First-principles data

hafnium zirconium vanadium oxide Hf<sub>2</sub>ZrVO<sub>8</sub> [C2/m, No. 12] / MACE-MPA-0 (machine-learned potential) / volume 10.7 Å³/atom
Pt2PAsSe6 [Cm], on the lattice of Ni2PAsSe6 / PBE / density of states within about 0.2 eV of the Fermi level 0.512 states/eV per atom
intermetallic Ag<sub>2</sub>Au<sub>7</sub>Sn<sub>2</sub>Bi [P3m1, No. 156] / PW91 / density of states within about 0.4 eV of the Fermi level 0.275 states/eV per atom
GeSe<sub>2</sub>, sheet, in-plane ε<sub>xx</sub> = ε<sub>yy</sub> = +0.8% / PBE / work function 5.70 eV
K2AgMnF6 [Fm-3m] / PW91 / density of states within about 0.2 eV of the Fermi level 0.209 states/eV per atom / spin polarisation near the Fermi level 100 % / largest spin moment on one atom 3.728 μB
lead zirconium niobium oxide Pb<sub>2</sub>ZrNbO<sub>6</sub> [P4/mmm, No. 123] / SevenNet-0 (machine-learned potential) / volume 14.4 Å³/atom
scandium gallium nitride Sc<sub>5</sub>GaN<sub>6</sub> [P-6m2, No. 187] / PBEsol / bulk modulus 171 GPa
ordered Si<sub>0.5</sub>Ge<sub>0.5</sub> [R-3m, No. 166] / PBE / formation energy 0.02 eV/atom